Simulation summary

We ran PBEsol on La2TaNbO8 (C2, no. 5) ((100) in-plane biaxial strain of -1.5%) and found that its lattice constant a is 7.170 Å, its lattice constant b is 11.21 Å, its lattice constant c is 5.051 Å, its density is 7.092 g/cm³, its mean distance to the nearest neighbour is 1.977 Å and its shortest distance from O to its first shell of neighbours is 1.853 Å.
When Ti2HfMoC4 (C2/m, no. 12) ((001) in-plane biaxial strain of +1.5%) is calculated with optB86b-vdW, the density of states within about 0.2 eV of the Fermi level is 0.345 states/eV per atom.
We ran PBEsol on YCoNi3Sn6 (Cm) (-2% biaxial strain in the (001) plane) and found that its volume is 18.6 Å³ per atom.
We ran PBEsol on MgHgZn2TeSe3 (P1, no. 1) and found that its volume is 26.2 Å³ per atom.